[r2SCAN] calcium gallate (CaGa₂O₄) in Pna2₁, No. 33, at T = 600 K: lattice thermal conductivity within one 100 nm grain (a) = 1.3 W/(m K), lattice thermal conductivity within one 100 nm grain (b) = 1.2 W/(m K), lattice thermal conductivity within one 100 nm grain (c) = 1.5 W/(m K)
[r2SCAN] LuYO₂(O₂) in Cm, No. 8, at T = 300 K: lattice thermal conductivity within one 100 nm grain (a) = 11 W/(m K), lattice thermal conductivity within one 100 nm grain (b) = 10 W/(m K), lattice thermal conductivity within one 100 nm grain (c) = 6.5 W/(m K)
[r²SCAN+U] V(PO4)F in C2/c, at 600 K: lattice thermal conductivity within one 100 nm grain (a) = 5.0 W/(m K), lattice thermal conductivity within one 100 nm grain (b) = 2.2 W/(m K), lattice thermal conductivity within one 100 nm grain (c) = 4.6 W/(m K)
[r²SCAN+U] ZnNiFe₄O₈ in R3m, No. 160, at T = 600 K: lattice thermal conductivity within one 100 nm grain (a) = 5.5 W/(m K), lattice thermal conductivity within one 100 nm grain (b) = 5.5 W/(m K), lattice thermal conductivity within one 100 nm grain (c) = 5.1 W/(m K)
[r2SCAN] BiAlCrO6 in P42nm, at 300 K: lattice thermal conductivity within one 100 nm grain (a) = 6.2 W/(m K), lattice thermal conductivity within one 100 nm grain (b) = 6.2 W/(m K), lattice thermal conductivity within one 100 nm grain (c) = 5.0 W/(m K)
[r2SCAN] TiPN3 in Amm2, at 600 K: lattice thermal conductivity within one 100 nm grain (a) = 13 W/(m K), lattice thermal conductivity within one 100 nm grain (b) = 8.2 W/(m K), lattice thermal conductivity within one 100 nm grain (c) = 3.8 W/(m K)
[r²SCAN+U] MnGa₂MoO₆ in C2/c, No. 15, at T = 300 K: lattice thermal conductivity within one 100 nm grain (a) = 4.9 W/(m K), lattice thermal conductivity within one 100 nm grain (b) = 5.0 W/(m K), lattice thermal conductivity within one 100 nm grain (c) = 7.2 W/(m K)
[r2SCAN] AuSiP in R3m, No. 160, at T = 300 K: lattice thermal conductivity within one 100 nm grain (a) = 14 W/(m K), lattice thermal conductivity within one 100 nm grain (b) = 14 W/(m K), lattice thermal conductivity within one 100 nm grain (c) = 14 W/(m K)